Relaxed structures from a DFT study of Ti substituting for Al at the coincidence interface of RuAl(110) with Si-terminated 3C-SiC(111)

They can include metastable forms and reference structures, such as a clean host or a free molecule. Learned potentials proposed many of the starting structures, and made any amorphous part.

A periodic cell (Al77C80Ru78Si80Ti), relaxed in r2SCAN with the first 66 atoms held:
316
Lattice="-8.9482 8.4365 0 -5.9655 -12.6547 0 -0.5415 -0.1772 22.9711" pbc="T T T"
Si -8.289 -10.577 20.204
Si -5.266 -9.76 20.234
Si -10.53 -8.459 20.198
Si -4.512 -6.818 20.2
Si -12.781 -6.377 20.186
Si -9.772 -5.571 20.23
Si -6.78 -4.674 20.187
Si -14.988 -4.277 20.176
Si -3.815 -3.89 20.176
Si -11.979 -3.455 20.225
Si -9.026 -2.583 20.207
Si -6.049 -1.75 20.206
Si -3.044 -0.958 20.249
Si -11.249 -0.465 20.199
Si -8.294 0.38 20.213
Si -5.274 1.254 20.211
Si -10.504 2.497 20.154
Si -7.533 3.328 20.23
Si -9.776 5.386 20.202
Si -7.515 -7.658 20.253
C -7.003 -9.369 20.807
C -9.242 -7.257 20.842
C -3.278 -5.556 20.793
C -11.516 -5.171 20.834
C -8.513 -4.281 20.769
C -5.529 -3.414 20.829
C -2.553 -2.675 20.818
C -10.742 -2.168 20.755
C -12.961 -0.067 20.777
C -10.011 0.809 20.804
C -7.011 1.589 20.839
C -9.258 3.713 20.79
C -6.299 4.602 20.774
C -8.579 6.693 20.828
C -6.235 -6.356 20.936
C -13.73 -3.068 20.883
C -7.768 -1.312 20.882
C -4.812 -0.457 20.858
C -1.851 0.372 20.894
C -4.04 2.533 20.858
Ru -6.372 -0.106 22.499
Ru -6.388 -4.475 22.636
Ru -15.377 -4.432 22.608
Ru -3.488 -0.151 22.619
Ru -9.481 -8.559 22.699
Ru -6.478 -8.618 22.744
Ru -3.326 -4.41 22.695
Ru -9.369 -4.341 22.678
Ru -9.439 -0.077 22.74
Al -11.008 1.851 22.734
Al -10.937 -6.439 22.801
Ru -12.351 -4.352 22.76
Al -4.968 -2.362 22.795
Al -2.024 -2.256 22.817
Al -10.909 -2.214 22.808
Al -7.884 -2.237 22.832
Al -7.847 1.945 22.787
Ru -6.439 4.141 22.818
Al -7.944 6.161 22.79
Al -7.885 -10.7 22.891
Al -7.975 -6.51 22.857
Al -4.991 -6.472 22.894
Al -13.923 -2.303 22.874
Ru -12.575 -0.149 22.872
Al -4.851 2.02 22.853
Ru -9.382 3.953 22.886
Al -7.369 -4.182 1.833
Al -4.388 -4.202 1.837
Ru -5.878 -2.083 1.832
Ru -8.898 2.183 1.821
Ru -8.884 6.322 1.836
Ru -5.904 -10.545 1.91
Al -10.32 -8.409 1.906
Al -7.414 -8.408 1.863
Ru -11.858 -6.301 1.898
Ru -8.897 -6.269 1.89
Ru -5.917 -6.301 1.931
Al -13.36 -4.201 1.898
Al -10.401 -4.169 1.91
Ru -11.874 -2.056 1.885
Ru -8.87 -2.084 1.856
Ru -2.929 -2.062 1.86
Al -10.328 0.022 1.907
Al -7.374 0.029 1.863
Al -4.42 0.021 1.851
Al -1.395 0.003 1.887
Ru -11.865 2.106 1.903
Ru -5.877 2.128 1.854
Ru -2.894 2.098 1.906
Al -4.476 -8.417 1.985
Al -7.349 4.25 1.988
Al -10.452 4.255 1.953
Al -7.369 -10.539 4.035
Ru -8.862 -8.422 3.989
Ru -5.924 -8.421 4.021
Al -10.371 -6.301 4.012
Al -7.399 -6.295 4.014
Al -4.405 -6.309 4.039
Ru -14.844 -4.209 3.996
Ru -11.878 -4.195 3.995
Ru -8.876 -4.18 3.973
Ru -5.886 -4.185 3.965
Ru -2.941 -4.195 4.003
Al -13.359 -2.082 4.035
Al -10.388 -2.074 3.98
Al -7.381 -2.076 3.962
Al -4.383 -2.08 3.986
Al -1.424 -2.092 4.001
Ru -11.862 0.033 4.015
Ru -8.875 0.038 3.981
Ru -5.892 0.02 3.963
Ru -2.906 0.015 3.986
Al -10.368 2.138 4.013
Al -7.406 2.137 3.977
Al -4.403 2.125 4.006
Ru -8.897 4.241 4
Ru -5.878 4.237 3.998
Al -7.403 6.34 3.997
Al -10.366 -8.418 6.077
Al -7.38 -8.424 6.113
Al -4.411 -8.406 6.116
Ru -11.886 -6.298 6.106
Ru -8.866 -6.302 6.107
Ru -5.903 -6.308 6.144
Al -13.369 -4.187 6.106
Al -10.376 -4.194 6.053
Al -7.386 -4.193 6.056
Al -4.398 -4.203 6.11
Ru -11.86 -2.07 6.144
Ru -8.897 -2.073 6.075
Ru -5.88 -2.099 6.08
Al -10.377 0.041 6.1
Al -7.385 0.029 6.075
Al -4.393 0.012 6.07
Al -1.415 0.011 6.114
Ru -8.886 2.146 6.142
Ru -5.916 2.126 6.087
Ru -2.9 2.108 6.11
Al -10.378 4.242 6.114
Al -7.397 4.237 6.07
Ru -8.883 6.341 6.146
Ru -5.889 -10.526 6.167
Ru -2.896 -2.094 6.154
Ru -11.857 2.149 6.152
Ru -8.898 -4.205 8.139
Ti -7.394 -2.071 8.126
Al -4.425 2.141 8.107
Al -7.395 -10.545 8.246
Ru -8.873 -8.428 8.17
Al -10.36 -6.32 8.155
Ru -5.922 -4.255 8.196
Ru -14.851 -4.223 8.245
Ru -11.838 -4.191 8.169
Al -4.396 -2.132 8.236
Al -10.385 -2.044 8.234
Ru -5.857 0.014 8.165
Ru -2.93 -0.028 8.242
Ru -11.87 0.089 8.245
Ru -8.884 0.069 8.201
Al -7.366 2.141 8.242
Ru -8.861 4.265 8.235
Ru -5.926 4.262 8.159
Ru -5.895 -8.383 8.255
Al -7.414 -6.33 8.279
Al -4.407 -6.302 8.289
Ru -2.895 -4.185 8.269
Al -13.323 -2.068 8.282
Al -1.41 -2.089 8.343
Al -10.365 2.164 8.318
Al -7.395 6.378 8.29
Al -10.4 -8.412 10.109
Al -7.435 -8.503 10.201
Al -7.518 -4.187 10.183
Al -4.484 -4.22 10.152
Al -13.243 -4.117 10.187
Al -10.316 -4.083 10.203
Al -7.276 0.022 10.197
Al -10.405 0.091 10.238
Al -10.25 4.209 10.228
Al -7.349 4.267 10.209
Al -4.426 -8.435 10.285
Ru -5.942 -2.141 10.303
Ru -8.861 -2.033 10.312
Al -4.432 -0.135 10.289
Al -1.483 0.046 10.258
Ru -5.725 2.086 10.325
Ru -3.004 2.099 10.339
Ru -5.881 -10.544 10.368
Ru -11.805 -6.299 10.354
Ru -9.038 -6.294 10.373
Ru -11.808 -2.05 10.457
Ru -8.766 2.074 10.53
Ru -11.957 2.211 10.642
Ru -6.07 -6.284 10.809
Ru -8.812 6.543 10.783
Ru -2.88 -2.3 10.857
Si -10.404 2.403 12.531
Si -8.298 -10.537 12.601
Si -5.364 -9.77 12.586
Si -4.509 -6.828 12.604
Si -12.741 -6.389 12.557
Si -9.751 -5.513 12.579
Si -15.01 -4.197 12.625
Si -3.858 -3.776 12.646
Si -12 -3.297 12.617
Si -9.043 -2.548 12.637
Si -6.078 -1.639 12.598
Si -11.318 -0.587 12.637
Si -5.356 1.327 12.625
Si -7.616 3.245 12.615
Si -10.571 -8.496 12.673
Si -7.594 -7.578 12.652
Si -6.791 -4.626 12.673
Si -3.123 -0.775 12.706
Si -8.34 0.478 12.657
Si -9.814 5.431 12.665
C -3.284 -5.506 13.129
C -6.286 -6.35 13.199
C -11.514 -5.065 13.193
C -2.59 -2.52 13.216
C -8.528 6.716 13.174
C -7.073 -9.275 13.285
C -9.319 -7.21 13.291
C -8.526 -4.246 13.291
C -5.561 -3.364 13.287
C -13.754 -2.99 13.308
C -7.802 -1.25 13.277
C -4.842 -0.382 13.3
C -13.043 -0.076 13.273
C -1.824 0.423 13.29
C -10.082 0.741 13.311
C -4.065 2.511 13.343
C -9.322 3.757 13.296
C -6.351 4.571 13.253
C -10.735 -2.174 13.411
C -7.064 1.647 13.384
Si -3.301 -5.539 15.102
Si -11.521 -5.093 15.123
Si -8.542 6.704 15.133
Si -7.062 -9.298 15.172
Si -9.295 -7.21 15.182
Si -6.289 -6.37 15.152
Si -8.536 -4.249 15.172
Si -5.563 -3.39 15.169
Si -13.763 -2.988 15.176
Si -2.598 -2.549 15.161
Si -10.764 -2.157 15.234
Si -7.802 -1.278 15.173
Si -4.828 -0.416 15.182
Si -13.025 -0.058 15.16
Si -1.83 0.408 15.179
Si -10.047 0.777 15.179
Si -7.055 1.656 15.219
Si -4.063 2.507 15.209
Si -9.305 3.751 15.167
Si -6.321 4.59 15.152
C -5.039 -5.105 15.732
C -11.045 4.184 15.748
C -6.549 -10.994 15.799
C -8.779 -8.887 15.831
C -5.8 -8.053 15.793
C -11.038 -6.787 15.77
C -8.023 -5.951 15.779
C -13.266 -4.695 15.761
C -10.27 -3.862 15.82
C -7.288 -2.983 15.795
C -4.315 -2.126 15.784
C -12.515 -1.738 15.815
C -1.33 -1.308 15.761
C -9.521 -0.889 15.834
C -6.549 -0.034 15.836
C -3.557 0.808 15.825
C -11.783 1.22 15.768
C -8.806 2.062 15.802
C -5.803 2.92 15.821
C -8.054 5.016 15.772
Si -6.546 -10.998 17.686
Si -8.778 -8.886 17.712
Si -5.792 -8.064 17.697
Si -11.031 -6.793 17.672
Si -8.025 -5.958 17.688
Si -5.043 -5.116 17.651
Si -13.26 -4.691 17.665
Si -10.271 -3.856 17.706
Si -7.287 -2.991 17.683
Si -4.311 -2.148 17.685
Si -12.506 -1.737 17.697
Si -1.33 -1.321 17.68
Si -9.522 -0.885 17.699
Si -6.545 -0.033 17.711
Si -3.559 0.805 17.708
Si -11.77 1.212 17.665
Si -8.785 2.058 17.683
Si -5.797 2.923 17.695
Si -11.034 4.17 17.658
Si -8.045 5.005 17.675
C -8.276 -10.592 18.325
C -5.286 -9.766 18.322
C -10.516 -8.471 18.303
C -7.51 -7.632 18.341
C -4.55 -6.796 18.3
C -12.775 -6.379 18.291
C -9.768 -5.552 18.32
C -6.77 -4.695 18.287
C -15.005 -4.265 18.29
C -3.815 -3.847 18.276
C -12.016 -3.443 18.313
C -9.009 -2.582 18.315
C -6.037 -1.731 18.321
C -3.063 -0.898 18.336
C -11.256 -0.47 18.293
C -8.277 0.371 18.325
C -5.285 1.232 18.328
C -10.525 2.476 18.271
C -7.533 3.311 18.312
C -9.78 5.423 18.288

A periodic cell (Al77C80Ru78Si80Ti), relaxed in r2SCAN with the first 66 atoms held:
316
Lattice="-8.9482 8.4365 0 -5.9655 -12.6547 0 -0.5415 -0.1772 22.9711" pbc="T T T"
Si -8.289 -10.577 20.204
Si -5.266 -9.76 20.234
Si -10.53 -8.459 20.198
Si -4.512 -6.818 20.2
Si -12.781 -6.377 20.186
Si -9.772 -5.571 20.23
Si -6.78 -4.674 20.187
Si -14.988 -4.277 20.176
Si -3.815 -3.89 20.176
Si -11.979 -3.455 20.225
Si -9.026 -2.583 20.207
Si -6.049 -1.75 20.206
Si -3.044 -0.958 20.249
Si -11.249 -0.465 20.199
Si -8.294 0.38 20.213
Si -5.274 1.254 20.211
Si -10.504 2.497 20.154
Si -7.533 3.328 20.23
Si -9.776 5.386 20.202
Si -7.515 -7.658 20.253
C -7.003 -9.369 20.807
C -9.242 -7.257 20.842
C -3.278 -5.556 20.793
C -11.516 -5.171 20.834
C -8.513 -4.281 20.769
C -5.529 -3.414 20.829
C -2.553 -2.675 20.818
C -10.742 -2.168 20.755
C -12.961 -0.067 20.777
C -10.011 0.809 20.804
C -7.011 1.589 20.839
C -9.258 3.713 20.79
C -6.299 4.602 20.774
C -8.579 6.693 20.828
C -6.235 -6.356 20.936
C -13.73 -3.068 20.883
C -7.768 -1.312 20.882
C -4.812 -0.457 20.858
C -1.851 0.372 20.894
C -4.04 2.533 20.858
Ru -6.372 -0.106 22.499
Ru -6.388 -4.475 22.636
Ru -15.377 -4.432 22.608
Ru -3.488 -0.151 22.619
Ru -9.481 -8.559 22.699
Ru -6.478 -8.618 22.744
Ru -3.326 -4.41 22.695
Ru -9.369 -4.341 22.678
Ru -9.439 -0.077 22.74
Al -11.008 1.851 22.734
Al -10.937 -6.439 22.801
Ru -12.351 -4.352 22.76
Al -4.968 -2.362 22.795
Al -2.024 -2.256 22.817
Al -10.909 -2.214 22.808
Al -7.884 -2.237 22.832
Al -7.847 1.945 22.787
Ru -6.439 4.141 22.818
Al -7.944 6.161 22.79
Al -7.885 -10.7 22.891
Al -7.975 -6.51 22.857
Al -4.991 -6.472 22.894
Al -13.923 -2.303 22.874
Ru -12.575 -0.149 22.872
Al -4.851 2.02 22.853
Ru -9.382 3.953 22.886
Al -7.364 -4.178 1.83
Al -4.383 -4.199 1.836
Ru -5.875 -2.079 1.835
Ru -8.895 2.187 1.822
Ru -8.88 6.327 1.836
Ru -5.899 -10.54 1.909
Al -10.317 -8.405 1.905
Al -7.407 -8.403 1.86
Ru -11.855 -6.297 1.897
Ru -8.893 -6.264 1.889
Ru -5.911 -6.297 1.931
Al -13.354 -4.197 1.9
Al -10.399 -4.164 1.91
Ru -11.867 -2.052 1.889
Ru -8.864 -2.079 1.858
Ru -2.929 -2.058 1.863
Al -10.326 0.026 1.907
Al -7.37 0.034 1.859
Al -4.416 0.025 1.852
Al -1.391 0.006 1.888
Ru -11.86 2.11 1.906
Ru -5.874 2.134 1.853
Ru -2.89 2.103 1.905
Al -4.469 -8.413 1.986
Al -10.447 4.261 1.955
Al -7.347 4.254 1.99
Al -7.358 -10.532 4.029
Ru -8.851 -8.413 3.981
Ru -5.912 -8.412 4.021
Al -10.365 -6.293 4.01
Al -7.387 -6.287 4.011
Al -4.394 -6.301 4.039
Ru -14.834 -4.203 3.995
Ru -11.87 -4.187 3.998
Ru -8.865 -4.174 3.965
Ru -5.876 -4.178 3.959
Ru -2.933 -4.186 4.007
Al -13.349 -2.074 4.034
Al -10.371 -2.067 3.993
Al -7.373 -2.068 3.98
Al -4.385 -2.069 4.004
Al -1.416 -2.083 4.003
Ru -11.85 0.043 4.019
Ru -8.866 0.049 3.978
Ru -5.889 0.032 3.96
Ru -2.898 0.022 3.985
Al -10.357 2.147 4.019
Al -7.401 2.148 3.983
Al -4.399 2.134 4.003
Ru -8.892 4.25 4.005
Ru -5.872 4.246 3.998
Al -7.396 6.347 4
Al -7.374 -4.175 6.05
Al -10.341 -8.403 6.056
Al -7.364 -8.411 6.107
Al -4.4 -8.392 6.119
Ru -11.874 -6.285 6.112
Ru -8.85 -6.289 6.098
Ru -5.887 -6.293 6.143
Al -13.365 -4.174 6.106
Al -10.355 -4.178 6.052
Al -4.385 -4.184 6.115
Ru -11.849 -2.054 6.144
Ru -8.883 -2.062 6.087
Ru -5.874 -2.083 6.093
Al -7.378 0.037 6.077
Al -4.387 0.024 6.065
Al -1.403 0.025 6.113
Al -10.358 0.053 6.106
Ru -5.909 2.148 6.093
Ru -2.888 2.12 6.099
Al -10.367 4.254 6.123
Al -7.39 4.256 6.069
Ru -5.876 -10.513 6.162
Ru -2.879 -2.082 6.157
Ru -11.843 2.162 6.16
Ru -8.873 2.166 6.159
Ru -8.875 6.35 6.157
Al -10.33 -6.279 8.142
Ru -8.871 -4.175 8.132
Al -7.389 -2.067 8.123
Al -4.408 2.135 8.089
Al -7.388 -10.526 8.236
Ru -8.863 -8.413 8.155
Ru -11.827 -4.163 8.163
Ru -5.912 -4.225 8.188
Al -4.377 -2.124 8.229
Al -10.362 -2.024 8.242
Ru -5.846 0.013 8.154
Ru -2.915 -0.015 8.236
Ru -11.86 0.108 8.248
Ru -8.863 0.068 8.206
Ru -5.9 4.284 8.164
Ru -5.883 -8.365 8.254
Al -7.399 -6.309 8.266
Al -4.402 -6.277 8.295
Ru -14.847 -4.2 8.251
Ru -2.868 -4.176 8.289
Al -13.31 -2.046 8.278
Al -7.347 2.134 8.255
Al -10.337 2.166 8.331
Ru -8.813 4.283 8.28
Al -7.386 6.42 8.285
Al -1.395 -2.079 8.353
Al -10.347 -8.379 10.105
Al -7.428 -8.486 10.192
Al -7.489 -4.187 10.174
Al -4.504 -4.193 10.159
Al -13.237 -4.086 10.182
Al -10.276 -4.044 10.19
Al -10.383 0.09 10.239
Al -7.253 0.067 10.188
Ti -7.212 4.294 10.247
Al -4.412 -8.419 10.286
Ru -11.773 -6.237 10.335
Ru -5.969 -2.101 10.253
Ru -8.8 -2.024 10.307
Al -4.412 -0.144 10.279
Al -1.489 0.071 10.262
Ru -5.678 2.099 10.32
Ru -3.001 2.114 10.334
Al -10.224 4.216 10.253
Ru -5.874 -10.519 10.357
Ru -9.019 -6.274 10.363
Ru -11.799 -2.036 10.456
Ru -8.748 2.084 10.544
Ru -11.953 2.235 10.655
Ru -6.062 -6.279 10.811
Ru -8.808 6.59 10.789
Ru -2.878 -2.303 10.865
Si -12.752 -6.382 12.545
Si -10.416 2.396 12.542
Si -8.312 -10.543 12.602
Si -5.375 -9.771 12.585
Si -7.61 -7.585 12.644
Si -4.52 -6.832 12.611
Si -9.763 -5.522 12.57
Si -15.021 -4.202 12.631
Si -12.009 -3.301 12.614
Si -9.053 -2.548 12.627
Si -6.081 -1.666 12.577
Si -11.329 -0.591 12.636
Si -5.366 1.313 12.628
Si -7.667 3.197 12.621
Si -10.598 -8.524 12.655
Si -6.798 -4.636 12.674
Si -3.861 -3.788 12.654
Si -3.13 -0.783 12.712
Si -8.348 0.459 12.657
Si -9.815 5.426 12.669
C -3.295 -5.517 13.139
C -6.302 -6.36 13.2
C -11.524 -5.07 13.189
C -2.595 -2.528 13.22
C -6.384 4.557 13.214
C -8.538 6.714 13.18
C -7.085 -9.28 13.283
C -9.343 -7.226 13.277
C -8.537 -4.252 13.282
C -5.565 -3.379 13.29
C -13.764 -2.992 13.304
C -7.804 -1.265 13.273
C -4.853 -0.398 13.293
C -13.052 -0.08 13.275
C -1.835 0.419 13.293
C -10.09 0.731 13.312
C -4.079 2.498 13.347
C -9.347 3.749 13.318
C -10.743 -2.18 13.406
C -7.074 1.624 13.392
Si -3.309 -5.545 15.109
Si -11.53 -5.099 15.117
Si -6.342 4.58 15.134
Si -8.549 6.701 15.134
Si -7.07 -9.302 15.17
Si -9.308 -7.22 15.171
Si -6.298 -6.377 15.152
Si -8.544 -4.255 15.166
Si -5.569 -3.4 15.168
Si -13.77 -2.991 15.174
Si -2.604 -2.554 15.165
Si -10.77 -2.163 15.231
Si -7.805 -1.288 15.169
Si -4.837 -0.426 15.179
Si -13.032 -0.063 15.161
Si -1.838 0.404 15.18
Si -10.054 0.769 15.18
Si -7.063 1.643 15.223
Si -4.073 2.5 15.209
Si -9.319 3.746 15.178
C -5.047 -5.114 15.736
C -6.556 -10.998 15.798
C -8.788 -8.893 15.828
C -5.808 -8.059 15.793
C -11.052 -6.798 15.756
C -8.035 -5.96 15.771
C -13.273 -4.698 15.76
C -10.278 -3.869 15.816
C -7.294 -2.992 15.794
C -4.321 -2.133 15.785
C -12.52 -1.743 15.813
C -1.337 -1.312 15.763
C -9.525 -0.898 15.832
C -6.555 -0.044 15.838
C -3.567 0.802 15.824
C -11.788 1.213 15.77
C -8.813 2.055 15.804
C -5.815 2.916 15.815
C -11.056 4.18 15.758
C -8.064 5.012 15.771
Si -6.55 -11 17.685
Si -8.783 -8.889 17.71
Si -5.796 -8.068 17.697
Si -11.038 -6.799 17.666
Si -8.031 -5.963 17.683
Si -5.048 -5.12 17.652
Si -13.264 -4.693 17.664
Si -10.275 -3.86 17.703
Si -7.291 -2.996 17.682
Si -4.315 -2.152 17.685
Si -12.509 -1.74 17.696
Si -1.334 -1.323 17.681
Si -9.525 -0.89 17.698
Si -6.549 -0.038 17.712
Si -3.564 0.802 17.707
Si -11.774 1.207 17.666
Si -8.79 2.053 17.685
Si -5.803 2.921 17.692
Si -11.041 4.167 17.663
Si -8.049 5.002 17.675
C -8.28 -10.595 18.323
C -5.29 -9.769 18.322
C -10.521 -8.474 18.3
C -7.515 -7.635 18.34
C -4.554 -6.8 18.301
C -12.779 -6.381 18.29
C -9.774 -5.557 18.316
C -6.776 -4.7 18.286
C -15.008 -4.267 18.29
C -3.821 -3.85 18.278
C -12.02 -3.445 18.312
C -9.012 -2.586 18.314
C -6.041 -1.735 18.322
C -3.067 -0.901 18.336
C -11.258 -0.474 18.292
C -8.281 0.367 18.325
C -5.29 1.23 18.326
C -10.529 2.473 18.273
C -7.538 3.308 18.312
C -9.783 5.42 18.289
